DFT results

r2SCAN predicts that Mn2Hf3S8 (C2/m) has a total magnetic moment per atom of 0.8 μB/atom. r2SCAN gives Fe at the Cd position (Fe_Cd) in wurtzite CdTe (#186) (1 of 18 replaced) an a-axis length of 4.613 angstrom, a unit-cell parameter c of 7.568 angstrom, an average distance from the impurity site to the 4 nearest atoms of 2.667 angstrom and a volume change per atom of -1.175 %.